amorphous ternary oxide containing indium and gallium in a mole ratio of 1 to 5, O atom (bonded to 3 Ga at 1.87 to 1.92 Å), defect-free, quenched sample 2 by r²SCAN (remark: such values missed their lab check; a learned potential made the glass) -> quadrupole coupling C_Q of ¹⁷O 7.00 MHz, field-gradient asymmetry η 0.26